| crystal | symmetry | system | functional | remark | result |
|---|---|---|---|---|---|
| MoW3Se4Te4 | #8 | -0.8% biaxial strain in the (100) plane | PBE+D3(BJ) | - | energy relative to the unstrained cell 1.916 meV/atom; mean in-plane stress, positive in tension -1.597 GPa |
| zinc telluride (ZnTe) | #216 | +2.25% biaxial strain in the (001) plane | PBE | - | energy relative to the unstrained cell 4.570 meV/atom; mean in-plane stress, positive in tension 1.292 GPa |
| HfGeSi2O8 | #44 | -1% biaxial strain in the (001) plane | PET-MAD-S 1.6+D3(BJ) (machine-learned potential) | - | energy relative to the unstrained cell 2.612 meV/atom; mean in-plane stress, positive in tension -4.566 GPa |
| La2NCl3 | #72 | +1% biaxial strain in the (001) plane, other dimensions held | PBEsol | - | energy relative to the unstrained cell 1.372 meV/atom; mean in-plane stress, positive in tension 1.033 GPa |
| rock-salt CaS | Fm-3m | -1.2% biaxial strain in the (111) plane | PBE | - | energy relative to the unstrained cell 2.442 meV/atom; mean in-plane stress, positive in tension -1.410 GPa |
| LiGaMo2O8 | P-1 | -1.2% biaxial strain in the (010) plane | PBEsol | - | energy relative to the unstrained cell 1.024 meV/atom; mean in-plane stress, positive in tension -1.054 GPa |
| NbTiAlO6 | #102 | +3% uniaxial strain along [110], other dimensions held | PBEsol | - | energy relative to the unstrained cell 11.52 meV/atom; uniaxial stress, positive in tension 11.98 GPa |
| Sn2GeSe3 | #164 | +3% biaxial strain in the (10-10) plane, other dimensions held | PET-OMAD-S (machine-learned potential) | - | energy relative to the unstrained cell 16.28 meV/atom; mean in-plane stress, positive in tension 3.285 GPa |
| high quartz (silicon dioxide) | - | -1.2% uniaxial strain along [1-100] | non-SCC DFTB (tight binding) | - | energy relative to the unstrained cell 0.713 meV/atom; uniaxial stress, positive in tension -1.450 GPa |
| cubic perovskite MoBaO3 | #221 | -1% biaxial strain in the (110) plane | rev-vdW-DF2 | - | energy relative to the unstrained cell 2.903 meV/atom; mean in-plane stress, positive in tension -3.394 GPa |
| Ni5PtFe2 | #47 | -1.2% biaxial strain in the (100) plane | EAM (force field) | - | energy relative to the unstrained cell 1.681 meV/atom; mean in-plane stress, positive in tension -2.053 GPa |
| γ-cuprous bromide | #216 | -1% biaxial strain in the (111) plane | PET-MAD-S 1.6 (machine-learned potential) | - | energy relative to the unstrained cell 0.895 meV/atom; mean in-plane stress, positive in tension -0.674 GPa |
| Sn3Ge3Si6N16 | P1 | -1.5% biaxial strain in the (010) plane | r2SCAN | - | energy relative to the unstrained cell 6.917 meV/atom; mean in-plane stress, positive in tension -5.808 GPa |
| Al2Ga2InAs5 | #119 | +3% biaxial strain in the (001) plane, other dimensions held | PBE+D3(BJ) | - | energy relative to the unstrained cell 18.59 meV/atom; mean in-plane stress, positive in tension 3.907 GPa |
| PbSiAs2 | R3m | -1.5% biaxial strain in the (0001) plane | MACE-MPA-0+D3(BJ) (machine-learned potential) | - | energy relative to the unstrained cell 1.418 meV/atom; mean in-plane stress, positive in tension -0.540 GPa |
| LiNaS2 | #194 | +2.25% biaxial strain in the (0001) plane, other dimensions held | HSE06 | doubtful: it includes the strain energy of another functional's geometry | energy relative to the unstrained cell 7.251 meV/atom |
| Ge2Si3 | R-3m | +3% biaxial strain in the (11-20) plane | Tersoff (force field) | - | energy relative to the unstrained cell 21.05 meV/atom; mean in-plane stress, positive in tension 5.108 GPa |
| ZrMo3S8 | Pmm2 | +2.4% biaxial strain in the (010) plane, other dimensions held | PBE+D3(BJ) | - | energy relative to the unstrained cell 14.76 meV/atom; mean in-plane stress, positive in tension 5.421 GPa |
| WVGe2Si2 | #123 | +2% biaxial strain in the (001) plane | SevenNet-0 (machine-learned potential) | - | energy relative to the unstrained cell 8.548 meV/atom; mean in-plane stress, positive in tension 4.723 GPa |
| Ni2AsBr | #115 | +1.2% uniaxial strain along [100] | r2SCAN | - | energy relative to the unstrained cell 0.721 meV/atom; uniaxial stress, positive in tension 1.040 GPa |
| Nb7ZrN8 | #12 | +1% biaxial strain in the (010) plane | PET-OMAD-S (machine-learned potential) | - | energy relative to the unstrained cell 3.171 meV/atom; mean in-plane stress, positive in tension 4.464 GPa |
| Al5Cu3Pt2 | #123 | -0.75% biaxial strain in the (001) plane | PBE | - | energy relative to the unstrained cell 0.639 meV/atom; mean in-plane stress, positive in tension -1.164 GPa |
| Ga5As3Sb2 | #8 | -1.5% biaxial strain in the (001) plane | PBE | - | energy relative to the unstrained cell 4.207 meV/atom; mean in-plane stress, positive in tension -1.674 GPa |
| YbNaSe2 | #166 | -3% uniaxial strain along [1-100], other dimensions held | PBE | doubtful | energy relative to the unstrained cell 7.008 meV/atom |
| Ba2Cu2PSb | P-6m2 | +2% biaxial strain in the (0001) plane, other dimensions held | PET-OMat-S (machine-learned potential) | - | energy relative to the unstrained cell 8.038 meV/atom; mean in-plane stress, positive in tension 2.264 GPa |
| AlGa2InSe6 | #146 | -1% uniaxial strain along [0001] | PBEsol | - | energy relative to the unstrained cell 0.695 meV/atom; uniaxial stress, positive in tension -0.936 GPa |
| hexagonal boron nitride | - | +0.75% uniaxial strain along [1-100] | rVV10 | - | energy relative to the unstrained cell 1.276 meV/atom; uniaxial stress, positive in tension 6.066 GPa |
| SnSiO4 | #31 | -0.5% biaxial strain in the (001) plane | rigid-ion Morse (force field) | - | energy relative to the unstrained cell 0.617 meV/atom; mean in-plane stress, positive in tension -1.985 GPa |
| Nb2LiO5 | #65 | +2.25% uniaxial strain along [010] | MACE-MPA-0 (machine-learned potential) | doubtful: it relaxed to a cell whose proportions differ from the given one's by over 8% | energy relative to the unstrained cell 1.301 meV/atom; uniaxial stress, positive in tension 1.455 GPa |
| W2CdMgO6 | #31 | -3.6% biaxial strain in the (010) plane | PET-OMAD-S (machine-learned potential) | - | energy relative to the unstrained cell 24.37 meV/atom; mean in-plane stress, positive in tension -10.30 GPa |
| wurtzite cadmium telluride | - | -1.5% uniaxial strain along [0001] | PBEsol | - | energy relative to the unstrained cell 1.329 meV/atom; uniaxial stress, positive in tension -0.827 GPa |
| vacancy-ordered double perovskite cesium tin(IV) chloride | - | -1.2% biaxial strain in the (001) plane | r2SCAN | - | energy relative to the unstrained cell 0.570 meV/atom; mean in-plane stress, positive in tension -0.247 GPa |